We ran r2SCAN+rVV10 on TiP2O6F2 in P-3 and found that its stiffness matrix element C11 is 107 GPa, its stiffness matrix element C12 is -15.5 GPa, its stiffness matrix element C13 is 21.9 GPa, its stiffness matrix element C33 is 30.8 GPa, its stiffness matrix element C44 is 20.7 GPa and its stiffness matrix element C14 is -7.4 GPa.
When IrB in Cmcm is calculated with r²SCAN, the stiffness matrix element C11 is 520 GPa, the stiffness matrix element C12 is 159 GPa, the stiffness matrix element C13 is 264 GPa, the stiffness matrix element C22 is 287 GPa, the stiffness matrix element C23 is 72.6 GPa and the stiffness matrix element C33 is 344 GPa.
When La2IrPd in Amm2, orthorhombic is calculated with r²SCAN, the stiffness matrix element C11 is 108 GPa, the stiffness matrix element C12 is 78.4 GPa, the stiffness matrix element C13 is 82.2 GPa, the stiffness matrix element C22 is 114 GPa, the stiffness matrix element C23 is 54.8 GPa and the stiffness matrix element C33 is 111 GPa.
When Ca2CuIrO6 in P2_1/c, monoclinic is calculated with r²SCAN (remark: elastically unstable), the stiffness matrix element C11 is 196 GPa, the stiffness matrix element C12 is 89.8 GPa, the stiffness matrix element C13 is 114 GPa, the stiffness matrix element C22 is 195 GPa, the stiffness matrix element C23 is 125 GPa and the stiffness matrix element C33 is 280 GPa.
We ran r²SCAN on Mn3Pt in P63/mmc and found that its stiffness matrix element C11 is 221 GPa, its stiffness matrix element C12 is 84.3 GPa, its stiffness matrix element C13 is 55.6 GPa, its stiffness matrix element C33 is 251 GPa and its stiffness matrix element C44 is 52.3 GPa.
We ran r²SCAN on VMnB3 in Cmcm, orthorhombic and found that its stiffness matrix element C44 is 250 GPa, its stiffness matrix element C55 is 237 GPa and its stiffness matrix element C66 is 223 GPa.
We ran r²SCAN on HfZr3Fe4 in P4/mmm, tetragonal and found that its stiffness matrix element C11 is 264 GPa, its stiffness matrix element C12 is 70.7 GPa, its stiffness matrix element C13 is 61.1 GPa, its stiffness matrix element C33 is 263 GPa, its stiffness matrix element C44 is 43.3 GPa and its stiffness matrix element C66 is 52.0 GPa.
When TaVW2S8 in Pmm2, orthorhombic is calculated with r2SCAN+rVV10, the stiffness matrix element C11 is 225 GPa, the stiffness matrix element C12 is 8.6 GPa, the stiffness matrix element C13 is 57.2 GPa, the stiffness matrix element C22 is 54.1 GPa, the stiffness matrix element C23 is 7.9 GPa and the stiffness matrix element C33 is 222 GPa.
When Y3Si in Pnma, orthorhombic is calculated with r²SCAN, the stiffness matrix element C44 is 32.6 GPa, the stiffness matrix element C55 is 42.8 GPa and the stiffness matrix element C66 is 50.3 GPa.
When NbMnCo4 in F-43m, cubic is calculated with r²SCAN, the stiffness matrix element C11 is 248 GPa, the stiffness matrix element C12 is 157 GPa and the stiffness matrix element C44 is 107 GPa.
When BiMgFe2O6 in R3 is calculated with r2SCAN+U, the stiffness matrix element C15 is 6.0 GPa.
We ran r2SCAN+rVV10 on SrMgSbI in R-3m, rhombohedral and found that its stiffness matrix element C11 is 54.3 GPa, its stiffness matrix element C12 is 17.8 GPa, its stiffness matrix element C13 is 11.2 GPa, its stiffness matrix element C33 is 27.7 GPa, its stiffness matrix element C44 is 9.5 GPa and its stiffness matrix element C14 is 0.6 GPa.
When dicopper tin trisulfide in Fdd2, orthorhombic is calculated with r²SCAN, the stiffness matrix element C11 is 120 GPa, the stiffness matrix element C12 is 39.7 GPa, the stiffness matrix element C13 is 63.3 GPa, the stiffness matrix element C22 is 122 GPa, the stiffness matrix element C23 is 62.9 GPa and the stiffness matrix element C33 is 99.4 GPa.
We ran r²SCAN on Ba4Pd3Ge in Pmm2 and found that its stiffness matrix element C11 is 50.4 GPa, its stiffness matrix element C12 is 22.5 GPa, its stiffness matrix element C13 is 19.7 GPa, its stiffness matrix element C22 is 50.1 GPa, its stiffness matrix element C23 is 29.4 GPa and its stiffness matrix element C33 is 32.0 GPa.
We ran r2SCAN+rVV10 on Ag2GeF8 in C2/m, monoclinic and found that its stiffness matrix element C44 is 3.7 GPa, its stiffness matrix element C55 is 5.6 GPa, its stiffness matrix element C66 is 6.5 GPa, its stiffness matrix element C15 is -5.9 GPa, its stiffness matrix element C25 is -4.1 GPa and its stiffness matrix element C35 is -12.4 GPa.
We ran r2SCAN+U on KFe2(HSeO3)(SeO3)3 in P2, monoclinic and found that its stiffness matrix element C11 is 67.6 GPa, its stiffness matrix element C12 is 31.4 GPa, its stiffness matrix element C13 is 18.3 GPa, its stiffness matrix element C22 is 108 GPa, its stiffness matrix element C23 is 21.7 GPa and its stiffness matrix element C33 is 91.4 GPa.
When BaGdFe2O5 in Pmma, orthorhombic is calculated with r2SCAN+U, the stiffness matrix element C44 is 46.1 GPa, the stiffness matrix element C55 is 44.3 GPa and the stiffness matrix element C66 is 112 GPa.
When HfTaB4 in Immm, orthorhombic is calculated with r²SCAN, the stiffness matrix element C11 is 622 GPa, the stiffness matrix element C12 is 106 GPa, the stiffness matrix element C13 is 168 GPa, the stiffness matrix element C22 is 628 GPa, the stiffness matrix element C23 is 170 GPa and the stiffness matrix element C33 is 451 GPa.
When Sc6RhAl5 in Cmmm, orthorhombic is calculated with r²SCAN, the stiffness matrix element C44 is 74.3 GPa, the stiffness matrix element C55 is 80.1 GPa and the stiffness matrix element C66 is 14.6 GPa.
When C6H22Cl4N2Sn in P-1, triclinic is calculated with r2SCAN+rVV10, the stiffness matrix element C11 is 18.9 GPa, the stiffness matrix element C12 is 12.1 GPa, the stiffness matrix element C13 is 9.6 GPa, the stiffness matrix element C22 is 29.3 GPa, the stiffness matrix element C23 is 10.0 GPa and the stiffness matrix element C33 is 22.6 GPa.
We ran r²SCAN on La5ZnIn4 in P4/mmm, tetragonal and found that its stiffness matrix element C11 is 67.7 GPa, its stiffness matrix element C12 is 35.3 GPa, its stiffness matrix element C13 is 43.9 GPa, its stiffness matrix element C33 is 63.1 GPa, its stiffness matrix element C44 is 37.5 GPa and its stiffness matrix element C66 is 37.7 GPa.
When Sc6C2O2N in C2/m, monoclinic is calculated with r²SCAN, the stiffness matrix element C44 is 100 GPa, the stiffness matrix element C55 is 106 GPa, the stiffness matrix element C66 is 120 GPa, the stiffness matrix element C15 is 11.7 GPa, the stiffness matrix element C25 is -14.3 GPa and the stiffness matrix element C35 is -0.8 GPa.
When ZnGaAlF6 in P312, trigonal is calculated with r²SCAN, the stiffness matrix element C11 is 96.4 GPa, the stiffness matrix element C12 is 58.1 GPa, the stiffness matrix element C13 is 27.8 GPa, the stiffness matrix element C33 is 42.4 GPa, the stiffness matrix element C44 is 10.2 GPa and the stiffness matrix element C15 is 3.6 GPa.
We ran r²SCAN on CuAu4Al2 in R-3m, rhombohedral and found that its stiffness matrix element C11 is 193 GPa, its stiffness matrix element C12 is 125 GPa, its stiffness matrix element C13 is 95.8 GPa, its stiffness matrix element C33 is 177 GPa, its stiffness matrix element C44 is 27.2 GPa and its stiffness matrix element C14 is -13.1 GPa.